Tc4O11F6 [P-1] / r2SCAN+rVV10 / cell volume per atom: 13.0 Å3/atom
Cs2PdHgH6 [I4/mmm] / DFT-r2SCAN / net magnetization: 0.00 μ_B/atom
KBiZr2O6 [R3] / DFT-r2SCAN / ΔH_f: -2.83 eV per atom
PbHo2S4 [Pnma] / r2SCAN+rVV10 (remark: 4f moments left out) / net magnetization: 0.00 μ_B/atom